Compound	Space group	Case	Theory	Remark	Result
AuGeAs2	C2/m	under an applied pressure of 5 GPa	BLYP	-	density of electronic states g(E) within roughly 0.2 eV on either side of the Fermi level 0.372 states/eV per atom; average Fermi velocity 8.669 10⁵ m/s
Ag3BiSe4	I-42m	-	DFT-PBEsol	without LO-TO splitting	highest phonon wavenumber at q = 0 (without LO–TO splitting) 176 cm⁻¹
BaIr2Cd	R-3m	-	DFT (r2SCAN)	doubtful	average Fermi velocity 3.322 10⁵ m/s
Cd2HfSnO6	R3	-3% (0001) biaxial strain	rev-vdW-DF2	-	computed direct gap Eg,dir 2.120 eV
LaSc2Zn	P4mm	-	PET-OMat-S (machine-learned potential)	-	G_VRH 22.31 GPa; E_VRH 57.87 GPa; second-order elastic constant C11 70.76 GPa; second-order elastic constant C12 28.81 GPa; second-order elastic constant C13 42.04 GPa; second-order elastic constant C33 59.55 GPa
VPd7	I4/mmm	[110] axis strained by +2%, remaining dimensions unchanged	DFT-PBEsol	without LO-TO splitting	highest phonon wavenumber at q = 0 (without LO–TO splitting) 222 cm⁻¹
HfNb2C2	R-3m	-	DFT-PBEsol	without LO-TO splitting	highest phonon wavenumber at q = 0 (without LO–TO splitting) 640 cm⁻¹
Cd2ZnSeTeS	Cc	-	HISS	-	conduction-band effective mass 0.14 m0